{"formula": "polar orthorhombic (Pca21) ZrO2 with Ge on 3.12% of the cation sites and Ce on 3.12% of the cation sites", "case": "stress-free, one quasi-random Zr30GeCeO64 cell, uniform polarization reversal through the tetragonal structure", "xc": "HSE06 on r²SCAN+rVV10 geometries", "remark": "not checked against measurements", "switching barrier [meV per formula unit]": 15.8}
{"formula": "Q³ α-cristobalite SiO2(101) surface (4.9 SiOH nm⁻²)", "case": "band of the O-H stretch of weakly hydrogen-bonded OH bonded to Si (one mode per cell) at the reacting site after the step O-Mo(NMe2)3* → O-MoH(NMe2)2* + MeN=CH2 (earlier: Mo(NMe2)4 binds at O-H and loses NMe2 as HNMe2), cell area 1.6 nm²", "xc": "rev-vdW-DF2", "remark": "such values missed their lab check in r2SCAN+rVV10; the product may have lower forms", "harmonic wavenumber [cm-1]": 3107}
{"formula": "fluorinated β-Ga2O3(010), with 2.9 terminal F and 8.7 bridging F per nm²", "case": "surface Ga atom (bonded to 3 F and 3 O; 1.5 Å below the adsorbate-free surface's top heavy atom) beside reacted SiMe3Cl (split into C3H9Si (on F) and Cl (on Ga)), coverage 0.73 per nm²", "xc": "HSE06 ΔSCF on r²SCAN+rVV10 geometries", "remark": "its lab check passed, but had no case like this; the surface is metastable, as it has a lower form; other products may be lower", "core-level Ga 2p3/2 binding-energy shift (relative to the substrate's own line) [eV]": -0.12}
{"formula": "GaN", "case": "substitutional Au on the Ga site, charge -1, spin 1/2, about C3v symmetry, nucleus: Au with 4 N at 2.15 to 2.22 Å, part of the defect and with the most spin", "xc": "PBEsol on HSE06 geometries", "remark": "transition-metal guests' couplings missed their lab check; the orbital term is left out, and may be large", "isotropic ¹⁹⁷Au hyperfine coupling a [MHz]": -57.0, "axial ¹⁹⁷Au hyperfine coupling b (A∥ = a + 2b) [MHz]": 23.9}
{"formula": "interstitial Rh atom in Si-rich hydrogenated amorphous silicon nitride (a-SiN:H) containing 13 at.% H", "case": "total charge 0, sample mean over the set of cells", "xc": "DD-PBE0 on r²SCAN geometries", "remark": "not checked against measurements; the glass is a bond-switching model", "barrier to migrate 10 Å from its lowest site [eV]": 2.61}
{"formula": "amorphous In-Zn oxide (In:Zn = 5:1)", "case": "O atom (bonded to 4 In; 3.92 Å from the defect) at an O vacancy holding two H (charge 0; as two H on metals; the missing O was bonded to 3 In; nearest metals In at 1.8 Å, In at 2.3 Å, In at 2.4 Å, In at 3.1 Å and In at 3.3 Å)", "xc": "HSE06 on r²SCAN geometries", "remark": "such values missed their lab check; a learned potential made the glass", "quadrupole coupling C_Q of ¹⁷O [MHz]": 3.01}
{"formula": "Mo(110) with one threefold-site O atom per two top-layer Mo atoms (2×1 periodicity)", "case": "C atom (in C12H27HfO3; bonded to 3 H and C; one of 9 alike) of reacted Hf(OtBu)4 (split into C12H27HfO3 (on O) and C4H9O (on Mo)), coverage = 0.55/nm2", "xc": "r²SCAN ΔSCF on r²SCAN+rVV10 geometries", "remark": "its lab check passed, but had no case like this; other products may be lower", "core-level C 1s binding energy (from the Fermi level, calibrated to one measured line) [eV]": 284.59}
{"formula": "oxygen vacancy in amorphous In–Ge–O (In:Ge = 5:1)", "case": "EF at the CBM, referenced to ½O2", "xc": "HSE06", "remark": "a learned potential made the glass; not checked against measurements", "standard deviation over sites of the formation energy (charge +2) [eV]": 0.69}
{"formula": "hydrolytic cleavage of the Si-C bond in aqueous Si(OH)3-CH3 (a cluster representing a low-k OSG dielectric)", "case": "no further explicit waters, etchant at 1 mol/L, an alternative to the lowest path found, dissociative path", "xc": "ωB97M-V/C-PCM//B3LYP-D4", "remark": "this method missed its lab check", "Gibbs energy barrier at 25 °C (largest rise from the reactants or any minimum reached first) [kJ/mol]": 236.5}
{"formula": "additional ruthenium atom in the amorphous MgAl2O4 matrix", "case": "q = +3 e, Fermi level in mid-gap, arithmetic mean over the global-minimum sites of the cells", "xc": "r²SCAN", "remark": "not checked against measurements; a learned potential made the glass", "solution energy (against bulk Ru) [eV]": 5.11, "solution energy (against a free Ru atom) [eV]": -1.16}
{"formula": "cleavage of the Si–N bond in the silicon nitride model cluster Si(OH)2F-NHSiH3 by aqueous OH⁻ in the presence of N(CH3)4⁺", "case": "3 extra explicit H2O, [preassociated etchant] = 1 M, associative mechanism", "xc": "B3LYP-D4/C-PCM", "remark": "this method missed its lab check; ωB97M-V's Si-N barriers are far below those from measured etch rates", "Gibbs energy rise at 25 °C (between the two points that set ωB97M-V's barrier) [kJ/mol]": 73.1}
{"formula": "rutile SnO2", "sg": "P42/mnm", "case": "Cu on Sn's site, net spin 2 μB at charge -1 and 1 μB at charge -2", "xc": "HISS", "remark": "such values missed their lab check", "relaxation energy (charge -1, from the geometry of charge -2) [eV]": 0.92, "Huang Rhys factor (charge -1, from the geometry of charge -2)": 16, "effective phonon energy (charge -1, along the -1/-2 configuration coordinate) [meV]": 54, "relaxation energy (charge -2, from the geometry of charge -1) [eV]": 0.98, "Huang Rhys factor (charge -2, from the geometry of charge -1)": 17, "effective phonon energy (charge -2, along the -1/-2 configuration coordinate) [meV]": 51}
{"formula": "amorphous ternary oxide containing indium and zinc in a mole ratio of 2 to 1", "case": "In atom (bonded to 5 O and 1 H; to 6 O without the defect; 2.13 Å from the defect) at an O vacancy holding one H (charge +1; as H on metal; the missing O was bonded to 3 In and 1 Zn; nearest metals In at 1.9 Å, In at 2.3 Å, In at 2.3 Å, Zn at 2.7 Å and In at 3.3 Å)", "xc": "r²SCAN", "remark": "not checked against measurements; a learned potential made the glass; without the cell's charged background, about 0.2 eV higher per unit of positive charge; with the core hole its sign may differ", "initial-state In 1s binding-energy shift (relative to its element's mean in the defect-free film) [eV]": 0.10, "initial-state In 1s binding-energy shift (relative to the same atom without the defect) [eV]": 0.28}
{"formula": "wurtzite AlN alloyed with Zn and Sn at 25% and 25% of the cation sites, respectively", "case": "zero stress, one Al24Zn12Sn12N48 SQS supercell, coherent switching path through the planar layered-hexagonal structure", "xc": "PBEsol", "remark": "not checked against measurements", "switching barrier [meV per formula unit]": 271.7, "energy of the reversed state relative to the start, with the dopants left in place [meV per formula unit]": -2.5, "spontaneous polarization (half the charge switched along c) [μC/cm²]": 126.8}
{"formula": "Nb2 on S-deficient monolayer MoS2 (freestanding, one S vacancy per 16 top S sites)", "case": "lowest-energy 2D structure, lying flat", "xc": "r²SCAN+rVV10", "remark": "the flat form isn't level", "shortest Nb-Nb distance within the cluster [Å]": 2.20, "shortest distance to a surface S atom [Å]": 2.41, "net Bader charge on the cluster [e]": 1.36, "net Hirshfeld spin moment on the cluster [μB]": 0.0, "adhesion energy against the free cluster frozen in this shape (positive if bound) [eV]": 6.58}
{"formula": "amorphous phase of In-Ga-Zn-O with 4:1:1 cation stoichiometry", "case": "O atom (bonded to 2 In and 1 Ga; 3.35 Å from the defect) at an O vacancy (charge 0; the missing O was bonded to 4 In; nearest metals In at 1.6 Å, In at 1.9 Å, In at 2.0 Å, In at 2.7 Å and In at 3.6 Å)", "xc": "HSE06 on r²SCAN geometries", "remark": "such values missed their lab check; a learned potential made the glass", "quadrupole coupling C_Q of ¹⁷O [MHz]": 6.13}
{"formula": "Cu diffusion along the coherent interface of Al(111) with Ti-terminated TiN(111)", "case": "1:1 heterointerface supercell, azimuthal angle 0°, misfit strain of -5.6% and -5.6% accommodated in TiN", "xc": "PBEsol", "remark": "the same calculation in r2SCAN missed its lab check; an idealized interface", "energy of the substitutional Cu above the most stable state of Cu there [eV]": 0.00, "energy of the pair of substitutional Cu and a vacancy on Al sites above the most stable state of Cu there [eV]": 0.80}
{"formula": "β-Si3N4(0001) with 6.0 NH2 and 6.0 NH per nm²", "case": "reaction N-SiF3* + NH3 → N-SiF2(NH2)* + HF (co-reactant's ligand exchange; following N-H* + SiF4 → N-SiF3* + HF; the grafted Si is bonded to one NH of the surface), 1.50 nm² cell", "xc": "HSE06-D3(BJ)//r²SCAN+rVV10 with a CCSD(T) cluster correction", "remark": "r2SCAN+rVV10 missed its lab check on barriers", "activation barrier (from the adsorbed state) [eV]": 1.00, "transition-state energy (relative to the separated reactants) [eV]": 0.53, "reverse barrier (from the adsorbed products) [eV]": 0.30, "overall barrier (largest rise from any state to a later one, desorption included) [eV]": 1.34}
{"formula": "zinc-blende CdTe", "sg": "F-43m", "case": "La on Cd's site, in the growth that favours it most, with chemical potentials relative to the elements of -3.14 eV for La and 0 eV for Cd", "xc": "r²SCAN+rVV10 with HSE06 band edges + a hydrogenic model with r²SCAN's band mass", "remark": "not checked against measurements", "formation energy with Fermi level at valence band top (charge 0) [eV]": 1.98}
{"formula": "amorphous phase of In-Ga-Zn-O with 1:1:4 cation stoichiometry", "case": "Zn atom (bonded to 3 O and 1 H; to 4 O without the defect; 1.43 Å from the defect) at an O vacancy holding one H (charge -1; as H on metal; the missing O was bonded to 1 Ga and 2 Zn; nearest metals Zn at 1.4 Å, Ga at 1.8 Å, Zn at 2.0 Å, Zn at 3.4 Å and In at 3.6 Å)", "xc": "r²SCAN", "remark": "not checked against measurements; a learned potential made the glass; it may ionize in a larger cell; metals trap two of the electrons, and in HSE06 such forms are almost never as stable as charge +1; without the cell's charged background, about 0.2 eV higher per unit of positive charge; with the core hole its sign may differ", "initial-state Zn 1s binding-energy shift (relative to its element's mean in the defect-free film) [eV]": 0.47, "initial-state Zn 1s binding-energy shift (relative to the same atom without the defect) [eV]": 0.78}
{"formula": "calcium-doped wurtzite ZnO (25% of cation sites)", "case": "(0001) epitaxial film, biaxial strain of +3%, alloy modelled by one Zn36Ca12O48 SQS, spatially uniform P reversal passing through hexagonal BN-like layers", "xc": "r²SCAN+rVV10", "volume per cation site (at the transition state) [Å³]": 24.29, "c/a ratio (at the transition state)": 1.341, "theoretical band gap (at the transition state) [eV]": 2.01}
{"formula": "bare W(110)", "case": "reacted Br2 (split into 2 × Br (on W)), coverage 0.88 per nm²", "xc": "r²SCAN on r²SCAN+rVV10 geometries", "remark": "other products may be lower", "work function with the adsorbate [eV]": 4.55}
{"formula": "fluorinated bixbyite In2O3(111), with 10.1 F per nm²", "case": "recoil ejection of InF from the surface, kick along the outward normal to the group InF as a whole with ligands that it shared with its neighbours, which has 2 In-O, 3 In-F and 1 F-In bonds to the surface and whose In lies 1.32 Å below the highest atom, 1.78 nm² cell at 0 K", "xc": "r²SCAN+rVV10 on r²SCAN geometries", "remark": "not checked against measurements", "frozen-atom removal energy (to take neutral InF far away with every atom frozen) [eV]": 10.02}
{"formula": "CoSi2(111) with Si–Co–Si trilayer termination and 8.2 N atoms nm⁻² adsorbed on the initially clean surface", "case": "1.10 nm² surface cell", "xc": "r²SCAN+rVV10", "remark": "a rebuilt layer, which a real surface needn't reach", "number of broken back bonds in the cell": 33}